* Ca3Al2Si3O12 in Ia-3d: revTPSS longitudinal speed of sound 9.12 km/s, transverse speed of sound 5.34 km/s, Debye temperature 805 K [experimental value: longitudinal speed of sound 9.29 km/s (grossular garnet, 300 K, isotropic average from elastic moduli), transverse speed of sound 5.43 km/s (grossular, 298 K, Voigt-Reuss-Hill average), Debye temperature 824 K (grossular garnet, 300 K)]
* 3C-silicon carbide in F-43m: revTPSS longitudinal speed of sound 12.1 km/s, transverse speed of sound 7.62 km/s, Debye temperature 1134 K [experimental value: longitudinal speed of sound 11.2 km/s (cubic), Debye temperature 1200 K (3C, 300 K); SiC (phase not stated): transverse speed of sound 7.52 km/s (ceramic, 293 K, sintered)]
* pyrite-type platinum diarsenide: revPBE longitudinal speed of sound 4.83 km/s, transverse speed of sound 2.82 km/s, Debye temperature 348 K [experimental value: Debye temperature 325 K (approximate)]
* cesium tetrachlorocuprate (Cs2CuCl4) in Pnma: optB86b-vdW longitudinal speed of sound 2.55 km/s, transverse speed of sound 1.25 km/s, Debye temperature 129 K